Formula  System  Functional  Remark  Result
hydroxylated MgO(111), with 13.1 bridging OH per nm²  band of the bend of OH bonded to Hf and three Mg (the higher in wavenumber of 2 such; one mode per cell) at the reacting site after the step O-H* + HfCl4 → O-HfCl3* + HCl, 0.9 nm² surface cell  rev-vdW-DF2  such values missed their lab check in r2SCAN+rVV10; the product may have lower forms  harm. freq. 870 cm⁻¹
bare ruthenium (0001) substrate  band of the rock of CH3 bonded to C (2 modes per cell) at the reacting site before the step Et* + H* → C2H6 (earlier: C2H6 dissociates at a bond to H), 1.0 nm² surface cell  rev-vdW-DF2  such values missed their lab check in r2SCAN+rVV10  intensity-weighted mean harmonic frequency 976 cm⁻¹
elementary step Si<sub>2</sub>* → 2 Si* on RhAl(110) with mixed Al/Rh termination  -  harmonic transition-state theory on RPBE//rev-vdW-DF2  -  log10 of the reverse rate constant in s⁻¹ at 300 °C, per site at unit coverages 11.5
C11b MoSi<sub>2</sub>  point defect Ni<sub>Mo</sub>  RPBE  not checked against measurements  algebraically smallest eigenvalue of P<sub>ij</sub>, the elastic dipole tensor (positive if the crystal expands) -3.6 eV; middle principal value of the elastic dipole tensor P<sub>ij</sub> (positive = expands the crystal) -1.7 eV; highest principal component of the elastic dipole tensor, P<sub>max</sub> (positive for expansion of the host) -1.7 eV
short-circuited Ru(0001)/Pca2_1-Hf<sub>0.5</sub>Zr<sub>0.5</sub>O<sub>2</sub>(111)/Ru(0001) heterostructure  cation-ordered monodomain film of 6 cation layers, hcp Ru strained to the film lattice, sharp interfaces, P relative to cubic fluorite, top interface with 1/2 excess O per terminal cation, P toward the top electrode  RPBE on r2SCAN+rVV10 geometries  not checked against measurements; includes any change in the interface's reconstruction  energy relative to the stoichiometric interface (O<sub>2</sub> reference at 0 K, uncorrected) -2.56 eV per O added
monoclinic ZrO<sub>2</sub>(-111), hydroxylated (4.5 bridging OH per nm²)  reaction Ru(tmm)(CO)3 → Ru(tmm)(CO)2* + CO (Ru(tmm)(CO)3 = tricarbonyl(trimethylenemethane)ruthenium) at a full inhibitor layer of bis(dimethylamino)dimethylsilane (bound by SiMe2(NMe2)2 + H* → SiC4H12N* + C2H7N; 2.3 per nm²), 1.33 nm² slab cell, gas phase at 10 Pa  transition-state theory on optB88-vdW//r2SCAN+rVV10  not checked against measurements; from a constrained structure, not a true saddle; the reference layer relaxed to a lower form; with estimated vibrations  log10 of the forward rate constant from the adsorbed state (s⁻¹) at 250 °C -43.3
Si  point defect Os<sub>i</sub>, charge 0, spin 1, about Td symmetry, nucleus: Si with 4 Si at 2.35 to 2.36 Å, 8.17 Å from the atom with the most spin, mean of 12 alike  PBEsol on HSE06 geometries  the isotropic part lacks core polarization  ²⁹Si isotropic hyperfine coupling constant -2.38 MHz; anisotropic ²⁹Si hyperfine constant b (A∥ = a + 2b) -0.23 MHz
bare W(110)  reaction [C5H7O2]* + Ru(EtCp)2 → EtCp* + [C5H7O2]Ru(EtCp)* (Ru(EtCp)2 = bis(ethylcyclopentadienyl)ruthenium) at a full inhibitor layer of acetylacetone (enol) (bound by Hacac → C5H7O2* + ½ H2; 2.7 per nm²), 1.48 nm² cell  r2SCAN+rVV10  not checked against measurements; from a constrained structure, not a true saddle  TS energy relative to separated reactants 4.76 eV; E<sub>a</sub> from the adsorbed state 5.55 eV